DFT results

crystal  symmetry  case  theory  remark  result  lab value
Pb3CdSnTe5  R3m, #160  (0001) biaxial strain, ε = +0.8%  HSE06  -  calculated minimum direct band gap 0.983 eV  -
SnSi5  R32, #155  in the GeSi5 lattice  PBEsol  doubtful: the gap is so narrow that the bands may be crossed or inverted  calculated minimum direct band gap 0.776 eV  -
In4SnS4  Pa-3, #205  in the In4SnSe4 lattice  HSEsol  -  calculated minimum direct band gap 1.698 eV; hole conductivity effective mass (directional harmonic mean) 0.520 m_e  -
HgCl2  Pnma, #62  +4.5% biaxial (100) strain at constant perpendicular cell length  GW (G0W0@PBE)  -  calculated minimum direct band gap 5.467 eV  unstrained HgCl2 (Pnma): band gap = 4.4 eV